Cs2CaCd2O4 in C2/m, #12, sulfur at the oxygen position (6-fold site), 1/12 substitution by r2SCAN → ΔE_sub 1.11 eV
InGa3P3As in R3m, #160, selenium at the arsenic position, 1/4 substitution by PBEsol (remark: doubtful) → ΔE_sub -0.09 eV
orthorhombic GeSe, zinc at the germanium position, 1/16 substitution by rVV10 → ΔE_sub -0.16 eV
RhSnS in P-1, #2, tellurium at the sulfur position, 1/12 substitution by HSE06 (remark: doubtful: it includes the strain energy of another functional's geometry) → ΔE_sub 0.63 eV
YSc2In3N6 in Pmmm, #47, oxygen at the nitrogen position (next to 2 In and 4 Sc), 1/12 substitution by PBEsol → ΔE_sub -2.63 eV
PdGeSe3 in C2/m, #12, antimony at the selenium position (site 1 of 3), 1/18 substitution by PET-OMat-S (machine-learned potential) (remark: doubtful: it includes the strain energy of another functional's geometry) → ΔE_sub 1.19 eV
V3Mo3B4 in C2, #5, zirconium at the vanadium position (12-fold site), 1/9 substitution by r2SCAN → ΔE_sub 1.67 eV
AsS in P212121, #19, phosphorus at the sulfur position (site 1 of 2), 1/16 substitution by HSE06+D3(BJ) (remark: doubtful: it includes the strain energy of another functional's geometry) → ΔE_sub 1.71 eV
Ca2Ni12P7 in P-6, #174, strontium at the calcium position (15-fold site), 1/4 substitution by r²SCAN+SOC → ΔE_sub 0.82 eV
C15 TaCr2, iridium at the chromium position, 1/16 substitution by r2SCAN → ΔE_sub -0.92 eV
corundum-type Ti2O3 in R-3c, Ir substituting for Ti, 1 in 16 by HSE06 (remark: doubtful: a missing or small moment may come from starting with too little spin, or none) → ΔE_sub 7.45 eV
Sc4InSnC2 in P-6m2, #187, niobium at the scandium position (site 1 of 2), 1/16 substitution by r²SCAN+D3(BJ)-ATM+SOC → ΔE_sub 0.28 eV
C-type Lu2Si2O7, hafnium at the lutetium position, 1/6 substitution by r²SCAN+D3(BJ) → ΔE_sub 2.81 eV
Hf5Te4 in I4/m, #87, silver at the hafnium position (13-fold site), 1/15 substitution by SevenNet-l3i5 (machine-learned potential) → ΔE_sub 1.25 eV
Mn2CoAl in F-43m, Ga substituting for Mn (next to 4 Co and 4 Mn), 1 in 16 by r²SCAN+rVV10 → ΔE_sub -0.36 eV
Cr3C2 in Cmcm, #63, tin at the chromium position (site 1 of 2), 1/18 substitution by HSE06 → ΔE_sub 4.30 eV